With PBEsol + dilute-defect thermodynamics, we obtain for Mo vacancy in MoSi2 [I4/mmm] (remark: the same calculation in r2SCAN missed its lab check on diffusion in compounds; may not be converged with the cell's size) an effective (Arrhenius) formation energy at 300 °C (stoichiometric crystal) of 2.37 eV, an effective (Arrhenius) formation energy at 300 °C (0.2 at.% excess Mo) of 5.71 eV and an effective (Arrhenius) formation energy at 300 °C (0.2 at.% excess Si) of -0.01 eV.